DFT results

hexagonal Ti$_2$GaN (#194) | r2SCAN+rVV10 | width of the hyperbolic range of photon energy 0.00 eV | chroma C* 4 | lightness L* 79 | redness a* -4 | yellowness b* 1 | least plasma energy over polarisations 3.63 eV
tetragonal Hf$_3$Se$_2$ (#139) | r2SCAN+rVV10, from the Fermi surface | mean plasma frequency 3.60 eV